{"compound": "Mg-doped SiGe (F-43m, 7.3×10²⁰ cm⁻³, 3.12% of Ge sites substituted)", "system": "ordered alloy, periodic array of neutral dopants, at the undoped r2SCAN lattice, site symmetry -43m", "method": "DFT (r2SCAN)", "remark": "not checked against measurements", "mean nearest-neighbor distance of Mg [Å]": 2.530, "displacement of Mg from the lattice site [Å]": 0.00, "magnetic moment per dopant [μB]": 0.80, "mean nearest-neighbor distance of the replaced atom in the undoped host [Å]": 2.402}
{"compound": "O vacancy near the interface of amorphous Al₂O₃ on cubic bixbyite In₂O₃(001)", "system": "3.1 Å into the amorphous Al2O3 from interface 2, at a site bonded to 3 Al", "method": "hybrid DFT (HSE06)", "remark": "one site in one model; one charge is only metastable; not converged with the cell's size; a lower structure may be missing; this method missed its lab check", "transition level above valence band of bixbyite In2O3 (+2/+1) [eV]": 4.73, "transition level below conduction band of bixbyite In2O3 (+2/+1) [eV]": -2.13, "transition level above valence band of amorphous Al2O3 (+2/+1) [eV]": 4.39, "transition level below conduction band of amorphous Al2O3 (+2/+1) [eV]": 1.05, "transition level above valence band of bixbyite In2O3 (+2/0) [eV]": 4.03, "transition level below conduction band of bixbyite In2O3 (+2/0) [eV]": -1.43}
{"compound": "hydroxylated m-HfO₂(1̄11) with terminal and bridging OH coverages of 2.3 and 2.3 nm⁻²", "system": "O atom (in C6H14O2Ti; bonded to C and Ti) of the adsorbed product of the step O-H* + O-Ti(OiPr)3* → (O)2Ti(OiPr)2* + iPrOH (earlier: Ti(OiPr)4 binds at O-H and loses OiPr as iPrOH), coverage 0.76 per nm²", "method": "r2SCAN on r2SCAN+rVV10 geometries", "remark": "the product may have lower forms", "Bader charge of O (ground state) [e]": -1.13, "Bader charge of O (with the core hole, counting its charge) [e]": -0.69, "adsorbate's gain of Bader electrons with the core hole (which overstates the charge transfer)": 0.31}
{"compound": "SiH₃CH₃* → SiH₂CH₃* + H* step on Si-terminated NbSi₂(101̄2) at a N(CH₃)₂ precoverage of 3.9 nm⁻²", "system": "1.53 nm² cell", "method": "rev-vdW-DF2", "remark": "the layer rearranges into a higher form than its reference, and a lower one may exist", "Si-H distance in the transition state (breaking bond) [Å]": 2.05, "magnitude of the transition state's imaginary frequency (rigid slab) [cm-1]": 493, "net Bader charge on the adsorbate in the transition state [e]": -0.64, "zero-point correction to the forward barrier [eV]": -0.09}
{"compound": "MoN", "space_group": "Pnma, no. 62", "system": "dissolved Sn, rich limits set by the pure elements or spontaneous vacancies, ignoring other compounds", "method": "PBEsol on r2SCAN geometries", "remark": "not checked against measurements; the perfect host can distort, which makes this less sure; this route is in doubt", "equilibrium activation energy of diffusion as an interstitial, from its most stable site (Mo-rich) [eV]": 9.85, "equilibrium activation energy of diffusion as an interstitial, from its most stable site (N-rich) [eV]": 10.92}
{"compound": "dissociation of adsorbed Al(N(CH₃)₂)3Br into adsorbed Al(N(CH₃)₂)2Br and adsorbed N(CH₃)₂ on Al-terminated D0₂₃-ZrAl₃(110)", "method": "r2SCAN+rVV10//rev-vdW-DF2", "remark": "the same calculation in rev-vdW-DF2 missed its lab check", "activation barrier from the adsorbed reactant [eV]": 0.39}
{"compound": "oxidation of the Si–H bond in the silicon cluster model SiH(SiH₃)F–H by aqueous H₂O₂", "system": "3 further explicit waters, etchant at 1 mol/L, multistep oxidation", "method": "PBE0-D3(BJ)/SMD//B3LYP-D4", "remark": "this method missed its lab check", "Gibbs energy barrier at 25 °C (largest rise from the reactants or any minimum reached first) [kJ/mol]": 90.4, "log10 of the Eyring rate per bond in s⁻¹ (25 °C, 1 mol/L of etchant)": -3.0}
{"compound": "amorphous Ga-Zn-O with Ga:Zn = 1:2", "system": "O atom (bonded to 1 Ga and 3 Zn; 3.35 Å from the defect) at interstitial H (charge -1; as a hydroxyl; nearest metals Zn at 2.4 Å, Zn at 2.4 Å, Zn at 2.4 Å, Zn at 2.7 Å and Ga at 2.9 Å)", "method": "LAK on r2SCAN geometries", "remark": "such values missed their lab check; a learned potential made the glass; it may ionize in a larger cell; metals trap two of the electrons, and in HSE06 such forms are almost never as stable as charge +1; includes a lasting rearrangement of the glass", "quadrupole coupling C_Q of ¹⁷O [MHz]": -2.36}
{"compound": "HI_ad on the rhodium (111) facet already bearing Cp ligands at a surface density of 1.9 nm⁻²", "system": "1.57 nm² cell", "method": "RPBE//rev-vdW-DF2", "remark": "the same calculation in rev-vdW-DF2 missed its lab check on clean surfaces", "adsorption energy (negative if bound) [eV]": 0.14}
{"compound": "individual silver atom adsorbed on the (111) surface of platinum under an equibiaxial compressive strain of 3%", "method": "RPBE", "remark": "not checked against measurements", "hopping diffusion barrier in the easiest direction [eV]": 0.079}
{"compound": "diamond-cubic Ge", "space_group": "Fd-3m", "system": "interstitial Pt, neutral", "method": "HSE06 (partly with r2SCAN force constants) + T-matrix", "remark": "not checked against measurements; from a small supercell, whose images affect the defect strongly; rough, as an atom is too loosely held to be harmonic", "lowest resonant phonon-scattering frequency (sharp or broad, from the scattering phase shifts) [THz]": 1.1}
{"compound": "conversion of surface-bound N₂H₄ to surface-bound NH₂NH and one H adatom on Ir(111) with acac preadsorbed at an areal density of 3.1 nm⁻²", "system": "1.61 nm² cell, acac: acetylacetonate", "method": "r2SCAN+rVV10//rev-vdW-DF2", "remark": "the same calculation in rev-vdW-DF2 missed its lab check on clean surfaces' barriers; the layer has a lower arrangement that the search missed; the barrier may be too high, as the path starts above the reactants' lowest state; the search may have missed a lower arrangement of the layer; the clean surface's cell may differ in width", "energy of the transition state less that on the clean surface, both relative to the gas [eV]": 0.35}